Computed values

Task: estimate the r²SCAN+rVV10 result for Ti(NMe2)4 adsorbed on Si(100)-(2×1), with one OH and one H on each dimer, and every OH on the same side of the row (coverage 0.85 per nm², intact) (remark: not checked against measurements).
Answer: energy of adsorption, negative when adsorption is favorable -0.96 eV

Task: estimate the rev-vdW-DF2//r²SCAN+rVV10 result for CH3Cl adsorbed on α-cristobalite SiO2(101) with 4.9 × 10¹⁴ single silanols per cm² (coverage 0.61 per nm², intact) (remark: the same calculation in r2SCAN+rVV10 missed its lab check).
Answer: energy of adsorption, negative when adsorption is favorable -0.37 eV

Q: What does ωB97M-V//r²SCAN+rVV10 give for Fe(CO)5 on hydroxylated α-Al2O3(0001) with 15.3 bridging OH per nm² (coverage 0.73 per nm², intact) (remark: not checked against measurements)?
A: The energy of adsorption, negative when adsorption is favorable is -0.65 eV.

Task: estimate the optB88-vdW//rev-vdW-DF2 result for Al(CH3)3 adsorbed on Ru(0001) precovered with 13.8 Al per nm² (1.02 nm² cell) (remark: the same calculation in rev-vdW-DF2 missed its lab check on clean surfaces; an adsorbed state may be short-lived).
Answer: E_ad (negative = bound) -0.64 eV

Q: What does r²SCAN+rVV10//rev-vdW-DF2 give for SiI2 adsorbed on Si-terminated TaSi2(10-12) (remark: the same calculation in rev-vdW-DF2 missed its lab check; some starts fell apart, so it may be short-lived)?
A: The E_ad (negative = bound) is -2.55 eV and the reaction energy to form it from the gases HI, SiH4 and H2 is -2.37 eV.

Q: What does vdW-DF2 give for SiHCl3 on clean TiN(100) (coverage 0.86 per nm², intact) (remark: the same calculation in r2SCAN+rVV10 missed its lab check; at best metastable, as a reacted form is lower in r2SCAN+rVV10)?
A: The energy of adsorption, negative when adsorption is favorable is -1.33 eV.

Task: estimate the RPBE-D3//r²SCAN+rVV10 result for N* on clean GaN(10-10) (coverage 1.01 per nm²) (remark: not checked against measurements; at best metastable, as a reacted form is lower in r2SCAN+rVV10; a bond of the surface opens).
Answer: energy of adsorption, negative when adsorption is favorable -2.73 eV and adsorption energy relative to ½ N2 2.33 eV

Q: What does HSE06-D3//r²SCAN+rVV10 give for hydroxylated monoclinic ZrO2(-111) (4.5 bridging OH per nm²) with adsorbed O3 (coverage 0.75 per nm², intact) (remark: not checked against measurements)?
A: The energy of adsorption, negative when adsorption is favorable is -0.61 eV.